DFT results

r2SCAN predicts that a vanadium-for-titanium substitution in Sc₂MnTiO₆ (scandium manganese titanium oxide) (space group R3, #146) (1 of 4 replaced) has a M_tot per cell of 21 μB and a highest spin moment of any atom of 4.213 μB.

optB88-vdW gives neutral Beᵢ in SrBeSbH (space group P3m1, #156) (72 atoms per supercell) (remark: doubtful) a M_tot per cell of 0.230 μB and a highest spin moment of any atom of 0.030 μB.